Computed values

Calculations on Al₁₁As₄MgN₈ (P3m1, No. 156) (middle pair) with PBEsol yield an electronic density of states near the Fermi level (within about 0.4 eV) of 0.134 states/eV per atom and an E_int of the pair (< 0 for attraction) of 0.451 eV.
Calculations on Mg4IrZn (I4/m) with r2SCAN yield an electronic density of states near the Fermi level (within about 0.4 eV) of 0.404 states/eV per atom.
Calculations on Na_Ba in Ba₂Nb₅O₉ (P4/mmm, No. 123) (substituted fraction x = 1/4) with r2SCAN+SOC yield an electronic density of states near the Fermi level (within about 0.4 eV) of 0.171 states/eV per atom.
Calculations on neutral Cᵢ in GaHfMn₄ (F4̄3m, No. 216) (24 atoms per supercell) with r2SCAN (remark: doubtful: the cell may not be fully relaxed) yield an electronic density of states near the Fermi level (within about 0.4 eV) of 0.923 states/eV per atom, a spin polarisation near the Fermi level of 11.46 %, a M_tot per cell of 20.69 μ_B and a largest atomic spin magnetic moment of 2.646 μ_B.
Calculations on Y substituting for La in LaNiCu2 (P63/mmc) (25% Y) with r2SCAN yield an electronic density of states near the Fermi level (within about 0.4 eV) of 0.669 states/eV per atom.
Calculations on neutral Vac_Sb in Ba₅P₂Sb (Fmmm, No. 69) (32 atoms per supercell) with HSE06 yield an electronic density of states near the Fermi level (within about 0.4 eV) of 0.450 states/eV per atom.
With PBEsol, we obtain for Cr_Mn in Co₃Fe₄Mn (R3̄m, No. 166) (substituted fraction x = 1/4) an electronic density of states near the Fermi level (within about 0.4 eV) of 0.812 states/eV per atom, a spin polarisation near the Fermi level of 5.29 %, a M_tot per cell of 68.66 μ_B and a largest atomic spin magnetic moment of 2.869 μ_B.
Calculations on Ag_Mg in InMgScZn (F4̄3m, No. 216) (substituted fraction x = 1/8) with r2SCAN yield an electronic density of states near the Fermi level (within about 0.4 eV) of 0.343 states/eV per atom.
Calculations on neutral Pt_Al (next to 4 Pt and 3 Ru) in Al₄NiPt₄Ru₃ (Cm, No. 8) (36 atoms per supercell) with r2SCAN yield an electronic density of states near the Fermi level (within about 0.4 eV) of 0.662 states/eV per atom.
With HSE06, we obtain for Y_Sc in AlIrSc₂ (Fm3̄m, No. 225) (substituted fraction x = 1/16) an electronic density of states near the Fermi level (within about 0.4 eV) of 0.276 states/eV per atom.
With HISS, we obtain for neutral Zr_Ti (site 2 of 2) in N₂TiZr (P3̄m1, No. 164) (48 atoms per supercell) an electronic density of states near the Fermi level (within about 0.4 eV) of 0.289 states/eV per atom.
With PBEsol, we obtain for neutral Vac_La in B₄Co₂La₂Rh₃ (Fmmm, No. 69) (33 atoms per supercell) an electronic density of states near the Fermi level (within about 0.4 eV) of 0.316 states/eV per atom.
With r2SCAN, we obtain for B substituting for N in NbCrN (P4/nmm) (1 in 8) an electronic density of states near the Fermi level (within about 0.4 eV) of 0.380 states/eV per atom.
With r2SCAN, we obtain for Ta substituting for Sc in Sc2CrPt9 (P4/mmm) (1 in 4) an electronic density of states near the Fermi level (within about 0.4 eV) of 0.731 states/eV per atom, a spin polarisation near the Fermi level of 32.12 %, a M_tot per cell of 5.979 μ_B and a largest atomic spin magnetic moment of 3.406 μ_B.
Calculations on AgAl₄Cu₂Ir (P3m1, No. 156) with TASK yield an electronic density of states near the Fermi level (within about 0.4 eV) of 0.205 states/eV per atom.
With N12, we obtain for Ir₅P₂Sc₂ (P4/mmm, No. 123) an electronic density of states near the Fermi level (within about 0.4 eV) of 0.392 states/eV per atom.